Computed values

Calculations on Ca4SrO5 [I4/m] with evGW0@r2SCAN yield a calculated band gap of 6.1 eV.

With N12-SX, we obtain for Be4Te3O [P-43m] a calculated band gap of 0.5 eV.

With HSE06+D3, we obtain for thiophosphoryl fluoride (PSF3) [Pmn21] (under 1.5 GPa pressure) a calculated band gap of 6.1 eV.

With GGA-PBEsol, we obtain for CuPbAsO4 [P-1] (-0.75% biaxial strain in the (001) plane) a calculated band gap of 1.9 eV.

Calculations on WPd3Cu2 [P4/mmm] with r2SCAN+SOC yield a calculated band gap of 0.0 eV.

With LDA, we obtain for In3GaP2As2 [Amm2] (strained +1.12% in shear between [100] and [010]) (remark: doubtful: the gap is so narrow that the bands may be crossed or inverted) a calculated band gap of 0.1 eV.

Calculations on Fe2SnPb [Imm2] with HSE yield a calculated band gap of 0.0 eV.

Calculations on RbBaAs [P63/mmc] with HSE yield a calculated band gap of 1.2 eV.

Calculations on K2ThI5Br [Cm] with rVV10 yield a calculated band gap of 3.0 eV.

Calculations on In8As7Sb [P-4m2] with r2SCANh yield a calculated band gap of 0.4 eV.

With GGA-PBEsol, we obtain for ZrS2 [Fd-3m] (on the lattice of TiS2) a calculated band gap of 0.0 eV. Experimentally, unstrained ZrS2 (P-3m1) has a band gap of 1.82 eV.

Calculations on Cs2RbTlCl4 [I4/mmm] with HSE yield a calculated band gap of 4.9 eV.